Calculated properties

compound, case, method, remark, point-defect segregation energy from bulk Al3Sc (negative if exothermic) [eV]
diffusion of the pair of substitutional Mo and a vacancy on Al sites along the Σ3 (112)[1-10] symmetric tilt grain boundary in L12 Al3Sc, -, DFT-PBEsol, not checked against measurements, -1.18
diffusion of the pair of substitutional Cu and a vacancy on Al sites along the coincidence interface of Al3Sc(111) with Ta-terminated WC-type TaN(0001), "matched at 1:4 surface cells, rotated by 0°, TaN strained by -1.6% and -1.6%", RPBE, the same calculation in r2SCAN missed its lab check; an idealized interface, 0.61
diffusion of the pair of substitutional Ti and a vacancy on Al sites along the coincidence interface of Al3Sc(111) with Ti-terminated TiN(111), "coincidence-site match of 1:4 surface cells, θ = 0°, TiN strain -3.4%, -3.4%", RPBE, the same calculation in r2SCAN missed its lab check; an idealized interface; not relaxed in its magnetic state, 0.20